1. Pca2_1 HfO2 (111) slab in vacuum (6 cation layers), polar axis c, 1 × (OH⁻ on +P face, H⁺ on −P face) per 45 Å² cell, 2 Gd on Hf sites and 1 O vacancy per cell, dopants in the outermost cation plane on the positive side: r²SCAN+rVV10 (remark: not checked against measurements; includes a lasting rearrangement of the host) mean effective coordination number of Gd 6.1, mean bond length of Gd 2.317 Å, mean Bader charge of Gd 2.13 e, shortest distance from Gd to Gd 3.50 Å, shortest distance from Gd to O vacancy 3.40 Å, mean change in the bond vectors far from the dopants 0.00 Å